Crystal & Symmetry & Method & DOS at the Fermi level [per eV per atom] \\
\hline
CdCaTl₄O₈ & R3m & r2SCAN meta-GGA & 0.051 \\
ZnRh₂Y₄ & P4/mmm & r2SCAN meta-GGA & 0.81 \\
Sn₃PtRh₄La₂ & P4̄m2 & r2SCAN meta-GGA & 0.59 \\
CrRu₂Ge & P4/mmm & r2SCAN meta-GGA & 0.28 \\
Al₂Cu₄TiSc & P4/mmm & r2SCAN meta-GGA & 0.25 \\
Mo₃Ho₂Si₄ & P2₁/c & r2SCAN meta-GGA & 0.32 \\
CuVSi & Pnma & r2SCAN meta-GGA & 0.29 \\
In₅NbSc₆ & Cmmm & r2SCAN meta-GGA & 0.73 \\
In₄NiNd & Cmcm & r2SCAN meta-GGA & 0.36 \\
La₂NF & R3̄m & r2SCAN meta-GGA & 0.31 \\
ZrAgZn11 & C2/m & r2SCAN meta-GGA & 0.20 \\
Ta3Nb4Mo2 & C2/m & r2SCAN meta-GGA & 1.06 \\